* orthorhombic Ba2SiO4 (Pnma), -1.5% biaxial strain in the (010) plane: GGA-PBEsol energy relative to the unstrained structure 3.884 meV per atom, average in-plane stress (tensile positive) -2.530 GPa
* tetragonal NiAgZr$_2$ (No. 123): PET-OMat-S (machine-learned potential) Hill-averaged shear modulus G$_H$ 22.15 GPa, VRH Young's modulus 62.26 GPa, elastic stiffness c11 117.7 GPa, elastic stiffness c12 106.5 GPa, elastic stiffness c13 98.20 GPa, elastic stiffness c33 155.4 GPa
* hexagonal Hf$_2$S (No. 194), (0001)-plane biaxial strain: -2.4%: SevenNet-l3i5 (machine-learned potential) energy relative to the unstrained structure 12.56 meV per atom, average in-plane stress (tensile positive) -4.215 GPa
* Cs3NbO8 (I-42m), on the lattice of Rb3NbO8: GGA-PBE m$_e$* 1.96 m0
* monoclinic GaCo$_2$LiO$_4$ (No. 12), at 16 gigapascals: r2SCAN+SOC electronic density of states near the Fermi level (within about 0.2 eV) 0.842 states/eV per atom
* GaS, 2D sheet, uniaxial strain of +1.5% in the sheet plane, transverse to the shortest primitive vector: PBE0@PBE valence band maximum below the vacuum level 7.12 eV
* cubic GaMn$_3$ (No. 223): GGA-PBE electronic density of states near the Fermi level (within about 0.2 eV) 1.394 states/eV per atom, spin polarization near E$_F$ 30.13 %, largest on-site spin moment 0.273 Bohr magnetons; vs measured: GaMn3 (D0_22, I4/mmm): ordered moment = 3.29 μB (for Mn, 2b site, total magnitude, tilted 21 deg from c-axis, neutron diffraction)
* monoclinic Sn$_2$In$_2$Au (No. 15): GGA-PBE electronic density of states near the Fermi level (within about 0.2 eV) 0.476 states/eV per atom
* rhombohedral BiLi$_2$SbO$_6$ (No. 146), (0001)-plane biaxial strain: +0.8%: GGA-PBEsol out-of-plane strain normal to (0001) -0.302 %
* Ga$_2$TeSe, 2D sheet: r²SCAN (remark: doubtful) valence band maximum below the vacuum level 5.39 eV
* trigonal TiTa$_2$C$_3$ (No. 164), -2.4% strain applied along the [0001] axis: GGA-PBE mean transverse strain ε$_{trans}$ 0.591 %
* trigonal Al$_3$P$_2$As (No. 156), +1% strain applied along the [0001] axis: PBE+D3(BJ) energy relative to the unstrained structure 0.956 meV per atom, uniaxial tensile stress (negative in compression) 1.455 GPa
* Fe2CoPd5 (P4/mmm), +1.5% biaxial strain in the (100) plane: GGA-PBEsol c 3.812 angstrom, ρ 10.63 g/cm^3, mean nearest-neighbour distance 2.632 angstrom, minimum distance from Co to its nearest neighbors 2.649 angstrom, longest center-to-vertex distance in the Co coordination polyhedron 2.718 angstrom, out-of-plane strain normal to (100) -1.067 %
* monoclinic HfSe$_2$O$_6$ (No. 14): r²SCAN (remark: doubtful: it includes the strain energy of another functional's geometry) formation energy per atom -1.80 eV atom⁻¹
* orthorhombic ZnCdF$_4$ (No. 65): GGA-PBEsol V/N 13.4 Å^3/atom
* orthorhombic In$_2$Sc$_2$YN$_5$ (No. 38): r²SCAN formation energy per atom -1.21 eV atom⁻¹
* Y2MgSe4 (Fd-3m): GGA-PBEsol V/N 27.4 Å^3/atom
* hexagonal LaBe$_2$N$_2$Cl (No. 187): GGA-PBE ρ 4.716 g/cm^3, mean nearest-neighbour distance 2.063 angstrom, cell length a 3.214 angstrom, c 8.678 angstrom, average nearest-neighbor distance at the 6-coordinate La site 2.504 angstrom
* tetragonal MoTiZr$_2$N$_4$ (No. 119): r²SCAN V/N 11.0 Å^3/atom
* orthorhombic In$_2$B$_2$N$_3$Sb (No. 38): PET-OMAD-S (machine-learned potential) (remark: doubtful: it relaxed to a cell whose proportions differ from the given one's by over 8%) formation energy per atom 0.23 eV atom⁻¹
* tetragonal Ga$_2$NiPt (No. 123), (001) plane strained biaxially by +2.4%, remaining dimensions unchanged: MACE-MPA-0 (machine-learned potential) (remark: doubtful: it relaxed to a cell whose proportions differ from the given one's by over 8%) energy relative to the unstrained structure 14.18 meV per atom, average in-plane stress (tensile positive) 6.406 GPa
* hexagonal MoSeTe (No. 187), (0001)-plane biaxial strain: -1%: DFT-LDA V/N 21.1 Å^3/atom
* monoclinic Ba$_2$SiN$_2$Cl$_2$ (No. 12), at 2 gigapascals: r²SCAN compression modulus 43 GPa
* cubic Co$_3$CdO$_4$ (No. 221): PET-OMat-S (machine-learned potential) (remark: not the ground state) compression modulus 151 GPa